{"formula": "ReSeS", "sg": "C2/c, #15", "case": "temperature: 300", "xc": "r2SCAN+rVV10", "c-axis phonon thermal conductivity κ_ph at T = 300 K (Boltzmann transport equation, r²SCAN meta-GGA) [W/mK]": 2.98}